{"compound": "cubic CuAu3 (100)/orthorhombic Sr3Sn2O7 (100)", "method": "r2SCAN+rVV10", "remark": "this method failed a lab check: work of separation", "interfacial work of separation [J/m^2]": 1.12}
{"compound": "hexagonal Be (0001)/tetragonal AgGaTe2 (110)", "method": "r2SCAN+rVV10", "remark": "this method failed a lab check: work of separation", "interfacial work of separation [J/m^2]": 0.86}
{"compound": "cubic ZrN (100)/cubic LuIr2 (100)", "method": "r2SCAN+rVV10", "interfacial work of separation [J/m^2]": 2.83, "shortest interatomic distance across the interface [Å]": 2.06, "contact potential difference [eV]": -2.76}
{"compound": "cubic AlAs (110)/tetragonal CuInS2 (110), coincidence cell 3", "method": "r2SCAN+rVV10", "interfacial work of separation [J/m^2]": 0.75, "shortest interatomic distance across the interface [Å]": 2.27, "interfacial dipole shift [eV]": -0.10}
{"compound": "tetragonal CdZnTe2 (100) [zincblende (110)]/monoclinic Zn2V2O7 (021)", "method": "r2SCAN+rVV10", "interfacial work of separation [J/m^2]": 0.69, "shortest interatomic distance across the interface [Å]": 1.98, "interface dipole potential step ΔV [eV]": -0.61}
{"compound": "SiO2 (001) (P41212)/monoclinic TaON (100)", "method": "r2SCAN+rVV10", "interfacial work of separation [J/m^2]": 2.93, "shortest interatomic distance across the interface [Å]": 1.65, "interface dipole potential step ΔV [eV]": 1.10}
{"compound": "cubic PbTiO3 (100)/tetragonal NdOCl (001)", "method": "r2SCAN+rVV10", "interfacial work of separation [J/m^2]": 0.65, "shortest interatomic distance across the interface [Å]": 2.66, "interface dipole potential step ΔV [eV]": 0.83}
{"compound": "tetragonal MgGeP2 (100)/monoclinic AlGa3N4 (010) [wurtzite (11-20)]", "method": "r2SCAN+rVV10", "interfacial work of separation [J/m^2]": 1.67, "shortest interatomic distance across the interface [Å]": 1.77, "interface dipole potential step ΔV [eV]": 1.28}
{"compound": "hexagonal VP (10-10)/cubic CoAl (100)", "method": "r2SCAN+rVV10", "interfacial work of separation [J/m^2]": 4.95, "shortest interatomic distance across the interface [Å]": 2.13, "contact potential difference [eV]": 0.55}
{"compound": "hexagonal NaO (10-10)/cubic GaSb (110)", "method": "r2SCAN+rVV10", "interfacial work of separation [J/m^2]": 1.28, "shortest interatomic distance across the interface [Å]": 1.95, "interface dipole potential step ΔV [eV]": -2.99}
{"compound": "hexagonal MgB2 (10-11)/SiC (110) (F-43m)", "method": "r2SCAN+rVV10", "remark": "this method failed a lab check: work of separation", "interfacial work of separation [J/m^2]": 2.83}
{"compound": "tetragonal BaSrTi2O6 (110) [perovskite (100)]/tetragonal Cu2HgGeS4 (001)", "method": "r2SCAN+rVV10", "interfacial work of separation [J/m^2]": 0.87, "shortest interatomic distance across the interface [Å]": 1.93, "interface dipole potential step ΔV [eV]": 0.31}